Computed values

## FeCuSr$_{2}$O$_{6}$ in #123
r2SCAN+U results
states at the Fermi level per eV per atom of its element (Sr 4d): 0.023
states at the Fermi level per eV per atom of its element (Cu 3d): 0.22
states at the Fermi level per eV per atom of its element (Fe 3d): 0.089
states at the Fermi level per eV per atom of its element (O 2p): 0.58

## Zn$_{3}$AuPdIrZr$_{3}$ in #174
r²SCAN results
states at the Fermi level per eV per atom of its element (Zr 4d): 0.80
states at the Fermi level per eV per atom of its element (Ir 5d): 0.20
states at the Fermi level per eV per atom of its element (Pd 4d): 0.12
states at the Fermi level per eV per atom of its element (Au 5d): 0.063
states at the Fermi level per eV per atom of its element (Zn 3d): 0.008

## Sc2ZrGa3 in Cmmm
r²SCAN results
states at the Fermi level per eV per atom of its element (Sc 3d): 0.82
states at the Fermi level per eV per atom of its element (Zr 4d): 1.05
states at the Fermi level per eV per atom of its element (Ga 4s): 0.061
states at the Fermi level per eV per atom of its element (Ga 4p): 0.19

## Au$_{3}$Cu$_{2}$Ti in #123
r²SCAN results
states at the Fermi level per eV per atom of its element (Ti 3d): 1.28
states at the Fermi level per eV per atom of its element (Cu 3d): 0.097
states at the Fermi level per eV per atom of its element (Au 5d): 0.10

## Mo2RhPt in Pmm2
r²SCAN results
states at the Fermi level per eV per atom of its element (Mo 4d): 0.63
states at the Fermi level per eV per atom of its element (Rh 4d): 0.38
states at the Fermi level per eV per atom of its element (Pt 5d): 0.24

## GaSn5Te6 in C2/m
r2SCAN+rVV10 results
states at the Fermi level per eV per atom of its element (Ga 4s): 0.39
states at the Fermi level per eV per atom of its element (Ga 4p): 0.087
states at the Fermi level per eV per atom of its element (Sn 5s): 0.13
states at the Fermi level per eV per atom of its element (Sn 5p): 0.13
states at the Fermi level per eV per atom of its element (Te 5s): 0.016
states at the Fermi level per eV per atom of its element (Te 5p): 0.31

## Cd$_{2}$AgK$_{3}$F$_{9}$ in #164
r²SCAN results
states at the Fermi level per eV per atom of its element (Ag 4d): 1.48
states at the Fermi level per eV per atom of its element (Cd 4d): 0.038
states at the Fermi level per eV per atom of its element (F 2p): 0.11

## CuGe$_{2}$P$_{3}$ in #44
r²SCAN results
states at the Fermi level per eV per atom of its element (Cu 3d): 0.031
states at the Fermi level per eV per atom of its element (Ge 4s): 0.008
states at the Fermi level per eV per atom of its element (Ge 4p): 0.006
states at the Fermi level per eV per atom of its element (P 3p): 0.039